First-principles data

Compound & Space group & Theory & Formation enthalpy [eV/atom] & measured \\
\hline
MgNb$_{2}$N$_{4}$ & I4$_{1}$md, #109 & DFT (r2SCAN) & -1.12 & - \\
MnSbS & P2$_{1}$/c, #14 & DFT (PBE) & -0.31 & - \\
Hf$_{2}$Pt$_{2}$In & P4$_{2}$/mnm, #136 & DFT (r2SCAN) & -1.03 & - \\
K$_{3}$SbSe$_{3}$ & P2$_{1}$3, #198 & r²SCAN+rVV10 & -1.13 & - \\
rock-salt BaSe & Fm-3m & HSEsol & -2.31 & formation enthalpy -89 kcal/mol (298.15 K) \\
K$_{2}$LiAlF$_{6}$ & P6$_{3}$mc, #186 & r²SCAN0 & -3.57 & - \\
Sr$_{3}$Cu$_{4}$As$_{4}$ & Immm, #71 & DFT (r2SCAN) & -0.70 & - \\
rock-salt ScN & Fm-3m & hybrid DFT (HSE06) & -2.07 & formation enthalpy -75 kcal/mol (298 K) \\
Ta$_{4}$Zn$_{3}$ & P6/mmm, #191 & DFT (r2SCAN) & -0.13 & - \\
gadolinium monosilicide & Pnma, #62 & DFT (PBE) & -0.81 & - \\
Rb$_{2}$Sn$_{2}$BrF$_{5}$ & Cm, #8 & hybrid DFT (HSE06) & -2.34 & - \\
ZrTi$_{4}$C$_{5}$ & R-3m, #166 & DFT (r2SCAN) & -0.94 & - \\
nitrogen dioxide & P3$_{1}$, #144 & r²SCAN+D4 & -0.13 & - \\
TiGeBr$_{6}$ & R3, #146 & HSE06+D3 & -1.00 & - \\
BaMg$_{4}$GeSi$_{2}$ & P4/mmm, #123 & DFT (r2SCAN) & -0.40 & - \\
Li$_{3}$NiSbO$_{5}$ & P-1, #2 & r²SCAN+U & -1.93 & - \\